{"compound": "gas-phase dissociative electron attachment e⁻ + Co(CO)(NO)(NCMe) → Co(CO)(NO)⁻ + MeCN", "system": "NCMe: acetonitrile", "method": "B2GP-PLYP-D3(BJ)//ωB97X-D3(BJ)", "remark": "not checked against measurements", "thermodynamic threshold energy at 0 K [eV]": -0.13}
{"compound": "gas-phase ion-pair formation e⁻ + Se(OH)(OEt) → Se(OH)⁻ + OEt⁺ (rearranged) + e⁻", "method": "r2SCAN-D4//ωB97X-D3(BJ)", "remark": "not checked against measurements", "thermodynamic threshold energy at 0 K [eV]": 7.02}